Computed values

HSE06 ΔSCF on r2SCAN+rVV10 geometries run on clean p(2×2)-reconstructed Si0.5Ge0.5(100) surface with asymmetric dimers, C atom (bonded to H and 2 C, and to Si of the surface) of intact adsorbed Ru(EtCp)2, θ = 0.82 nm⁻² (remark: its lab check passed, but had no case like this; one random arrangement of the alloy; partly dissociated, with a bond stretched by over 18%) finished: BE(C 1s) relative to E_vac of the surface prior to adsorption (single-line experimental calibration) = 289.36 eV
RPBE ΔSCF on r2SCAN+rVV10 geometries run on bare Ta(110), C atom (in CH3Al; bonded to 3 H and Al) of the adsorbed product of the step AlMe2* → AlMe* + Me* (earlier: AlMe3 monomer dissociates at its bond to Me), coverage 0.81 per nm² (remark: its lab check passed, but had no case like this; the product may have lower forms; a charge-transfer final state, so the main line may lie higher) finished: E_B(C 1s) (E_F = 0, calibrated to one experimental line) = 283.53 eV
PBEsol ΔSCF on r2SCAN+rVV10 geometries run on bare α-quartz SiO2(0001) surface closed by Si–O–Si bridges, C atom (bonded to 3 H and Al; one of 2 alike) of intact adsorbed AlMe2(OiPr), θ = 0.70 nm⁻² (remark: its lab check passed, but had no case like this) finished: BE(C 1s) relative to E_vac of the surface prior to adsorption (single-line experimental calibration) = 289.07 eV
RPBE ΔSCF on r2SCAN+rVV10 geometries run on bare Mo(110) surface, C atom (bonded to H and 2 C, and to Mo of the surface; C-C 1.43 to 1.47 Å, C-surface Mo 2.49 Å; one of 3 alike) of intact adsorbed SiPh(OMe)3, θ = 0.65 nm⁻² (remark: its lab check passed, but had no case like this) finished: E_B(C 1s) (E_F = 0, calibrated to one experimental line) = 284.68 eV
HSE06 ΔSCF on r2SCAN+rVV10 geometries run on hydroxylated m-HfO2(001) slab with 7.6 bridge-bonded OH per nm² of surface, C atom (in C11H24HfN3; bonded to H, 2 C and Hf; one of 5 alike) of reacted HfCp(NMe2)3 (turned into C11H24HfN3 (with H from the slab, on Hf and O)), θ = 0.95 nm⁻² (remark: its lab check passed, but had no case like this; other products may be lower) finished: BE(C 1s) relative to E_vac of the surface prior to adsorption (single-line experimental calibration) = 290.17 eV
PBEsol ΔSCF on r2SCAN+rVV10 geometries run on adsorbate-free Ge(100) with buckled Ge-Ge dimers in a p(2×2) arrangement, C atom (in CH3; bonded to 3 H, and to Ge of the surface) of reacted Pt(MeCp)Me3 (split into C8H13Pt (on Ge) and CH3 (on Ge)), θ = 0.78 nm⁻² (remark: its lab check passed, but had no case like this; other products may be lower) finished: BE(C 1s) relative to E_vac of the surface prior to adsorption (single-line experimental calibration) = 288.44 eV
PBEsol ΔSCF on r2SCAN+rVV10 geometries run on pristine β-Si3N4(0001), C atom (in C5H5Mg; bonded to H and 2 C, and to N of the surface) of reacted MgCp2 (split into C5H5Mg (on N and Si) and C5H5 (on Si)), θ = 0.67 nm⁻² (remark: its lab check passed, but had no case like this; the surface is metastable, as it has a lower form; other products may be lower) finished: BE(C 1s) relative to E_vac of the surface prior to adsorption (single-line experimental calibration) = 291.66 eV
RPBE ΔSCF on r2SCAN+rVV10 geometries run on Ru(0001) with one fcc-bound H atom per top-layer Ru atom, C atom (bonded to 2 H, C and Si) of intact adsorbed (3-aminopropyl)triethoxysilane, θ = 0.63 nm⁻² (remark: its lab check passed, but had no case like this; at best metastable, as a reacted form is lower; the hole is probably overscreened in this small cell) finished: E_B(C 1s) (E_F = 0, calibrated to one experimental line) = 284.65 eV
HSE06 ΔSCF on r2SCAN+rVV10 geometries run on clean α-Al2O3(0001), C atom (bonded to 3 H and N; one of 4 alike) of intact adsorbed SiH2(NMe2)2, θ = 0.73 nm⁻² (remark: its lab check passed, but had no case like this; partly dissociated, with a bond stretched by over 18%; a bond of the surface opens) finished: BE(C 1s) relative to E_vac of the surface prior to adsorption (single-line experimental calibration) = 290.76 eV
PBEsol ΔSCF on r2SCAN+rVV10 geometries run on bare zinc-blende ZnS(110), C atom (bonded to 3 H and C) of intact adsorbed acetic acid, θ = 0.82 nm⁻² (remark: its lab check passed, but had no case like this) finished: BE(C 1s) relative to E_vac of the surface prior to adsorption (single-line experimental calibration) = 291.06 eV
RPBE ΔSCF on r2SCAN+rVV10 geometries run on bare Ir(111) surface, C atom (bonded to 2 H, N and C; one of 2 alike) of intact adsorbed HNEt2, θ = 0.98 nm⁻² (remark: its lab check passed, but had no case like this) finished: E_B(C 1s) (E_F = 0, calibrated to one experimental line) = 285.38 eV
PBEsol ΔSCF on r2SCAN+rVV10 geometries run on bare Pt(111) surface, C atom (in C5O5W; bonded to O and W; C-O 1.13 Å, C-W 2.04 Å) of the adsorbed product of the step W(CO)6 → W(CO)5* + CO*, θ = 0.94 nm⁻² (remark: its lab check passed, but had no case like this; the program warned about the relaxation's electronic state; the product may have lower forms; a charge-transfer final state, so the main line may lie higher) finished: E_B(C 1s) (E_F = 0, calibrated to one experimental line) = 285.98 eV
r2SCAN ΔSCF on r2SCAN+rVV10 geometries run on Si(100)(2×1) with 0.5 ML OH and 0.5 ML H paired on each dimer, with OH confined to one side of the row, C atom (in a molecule with no bond to the surface; bonded to O and 2 C) of intact adsorbed acetone, θ = 0.85 nm⁻² (remark: the surface is metastable, as it has a lower form; at best metastable, as a reacted form is lower; less sure, as electrons probably drifted into a level that the hole pulls down; a charge-transfer final state, so the main line may lie higher) finished: BE(C 1s) relative to E_vac of the surface prior to adsorption (single-line experimental calibration) = 291.78 eV
r2SCAN ΔSCF on r2SCAN+rVV10 geometries run on bare wurtzite ZnO(10-10), C atom (in C2H6Al; bonded to 3 H and Al) of the adsorbed product of the step AlMe3 → AlMe2* + Me*, coverage 0.75 per nm² (remark: its lab check passed, but had no case like this; the product may have lower forms) finished: BE(C 1s) relative to E_vac of the surface prior to adsorption (single-line experimental calibration) = 288.65 eV
r2SCAN ΔSCF on r2SCAN+rVV10 geometries run on hydroxylated anatase TiO2(001), with 4.7 terminal OH per nm², C atom (bonded to 3 H and Al; one of 2 alike) of intact adsorbed AlMe2Cl, coverage 0.78 per nm² (remark: its lab check passed, but had no case like this; the real surface's full reconstruction is left out; at best metastable, as a reacted form is lower) finished: BE(C 1s) relative to E_vac of the surface prior to adsorption (single-line experimental calibration) = 288.35 eV
HSE06 ΔSCF on r2SCAN+rVV10 geometries run on non-crystalline InGaZnO4 carrying 6.9 OH per nm² of surface, C atom (in C4H13N2OZr; bonded to 3 H and N; one of 4 alike) of the adsorbed product of the step O-Zr(NMe2)3* + H2O → O-Zr(NMe2)2(OH)* + HNMe2 (earlier: Zr(NMe2)4 binds at O-H and loses NMe2 as HNMe2), θ = 0.86 nm⁻² (remark: its lab check passed, but had no case like this; one small patch, and a learned potential made the glass; the surface is metastable, as it has a lower form; the product may have lower forms) finished: BE(C 1s) relative to E_vac of the surface prior to adsorption (single-line experimental calibration) = 290.64 eV
r2SCAN ΔSCF on r2SCAN+rVV10 geometries run on amorphous Si2N2O (NH2: 1.7 nm⁻², OH: 3.4 nm⁻², NH: 3.4 nm⁻²), C atom (bonded to O and 2 C, and to N of the surface) of intact adsorbed acetone, θ = 0.85 nm⁻² (remark: its lab check passed, but had no case like this; one small patch, and a learned potential made the glass; the surface is metastable, as it has a lower form) finished: BE(C 1s) relative to E_vac of the surface prior to adsorption (single-line experimental calibration) = 292.72 eV
PBEsol ΔSCF on r2SCAN+rVV10 geometries run on bare bixbyite In2O3(111), C atom (bonded to 3 H and N; 1.5 Å above the adsorbate-free surface's top heavy atom; one of 2 alike) of intact adsorbed Hf(NEtMe)4, coverage 0.56 per nm² (remark: its lab check passed, but had no case like this) finished: BE(C 1s) relative to E_vac of the surface prior to adsorption (single-line experimental calibration) = 290.90 eV
HSE06 ΔSCF on r2SCAN+rVV10 geometries run on hydroxylated β-Ga2O3(010) surface with 5.8 terminal and 5.8 bridging OH groups per nm², C atom (in C4H10GaO3; bonded to 2 H, C and Ga; C-C 1.54 Å, C-Ga 1.97 Å) of the adsorbed product of the step O-GaEt2* + O3 → O-GaEt(CH2CH2-OOOH)* (earlier: GaEt3 binds at O-H and loses Et as C2H6), θ = 0.73 nm⁻² (remark: its lab check passed, but had no case like this; the product may have lower forms) finished: BE(C 1s) relative to E_vac of the surface prior to adsorption (single-line experimental calibration) = 288.60 eV
HSE06 ΔSCF on r2SCAN+rVV10 geometries run on hydroxyl-covered MgO(111) bearing 13.1 bridge-bonded OH per nm², C atom (bonded to 2 H, C and Zn; one of 2 alike) of intact adsorbed ZnEt2, θ = 1.09 nm⁻² (remark: its lab check passed, but had no case like this) finished: BE(C 1s) relative to E_vac of the surface prior to adsorption (single-line experimental calibration) = 286.75 eV
r2SCAN ΔSCF on r2SCAN+rVV10 geometries run on bare AlN(10-10) surface, C atom (in C10H24N3W; bonded to 3 H and C; one of 6 alike) of reacted W(NtBu)2(NMe2)2 (split into C10H24N3W (on Al and N) and C2H6N (on Al)), θ = 0.59 nm⁻² (remark: its lab check passed, but had no case like this; other products may be lower) finished: BE(C 1s) relative to E_vac of the surface prior to adsorption (single-line experimental calibration) = 290.00 eV
r2SCAN ΔSCF on r2SCAN+rVV10 geometries run on hydroxylated (111) surface of bixbyite-type Y2O3 with a bridging OH coverage of 3.1 nm⁻², C atom (in C2H3O2; bonded to 2 O and C) of reacted acetic acid (split into C2H3O2 (on Y) and H (on O)), θ = 0.52 nm⁻² (remark: its lab check passed, but had no case like this; other products may be lower; less sure, as electrons probably drifted into a level that the hole pulls down) finished: BE(C 1s) relative to E_vac of the surface prior to adsorption (single-line experimental calibration) = 292.72 eV
r2SCAN ΔSCF on r2SCAN+rVV10 geometries run on bare W(110) surface, C atom (bonded to 2 H, C and Al, and to W of the surface; C-C 1.52 Å, C-Al 2.16 Å, C-surface W 2.44 Å) of intact adsorbed AlEt3, θ = 0.88 nm⁻² (remark: its lab check passed, but had no case like this; at best metastable, as a reacted form is lower) finished: E_B(C 1s) (E_F = 0, calibrated to one experimental line) = 284.18 eV
PBEsol ΔSCF on r2SCAN+rVV10 geometries run on bare, distorted (100) surface of cubic TaN, C atom (bonded to 3 H and C; one of 6 alike) of intact adsorbed W(NtBu)2(NMe2)2, θ = 0.65 nm⁻² (remark: its lab check passed, but had no case like this; the thin slab distorts; the surface is metastable, as it has a lower form; the slab is probably too thin, so it may be 0.4 eV off; at best metastable, as a reacted form is lower; a bond of the surface opens; the hole is probably overscreened in this small cell; a charge-transfer final state, so the main line may lie higher) finished: E_B(C 1s) (E_F = 0, calibrated to one experimental line) = 285.83 eV